rhombohedral Rb3CuSe2 (R-3c) by r²SCAN+rVV10 -> average volume per atom 37 Å3/atom
triclinic CrVMoO7 (P-1), ion: Li, by: interstitial, directions: 1 by r²SCAN+U (on a learned potential's structures, which DFT didn't relax again where its forces were small, with any size correction from that potential's own relaxations) -> diffusion barrier of interstitial lithium along the most favourable path 1.299 eV
rhombohedral CaThSb2 (R-3m) by r²SCAN+rVV10 -> bulk modulus B 54 GPa
Zr4Co2Cd2In3 (Pbam) by r2SCAN -> crystal density 7.97 g/cm3, ΔE vs. competing phases 84 meV per atom, cohesive energy E_c 4.05 eV atom⁻¹, total DOS at the Fermi energy 0.48 per eV per atom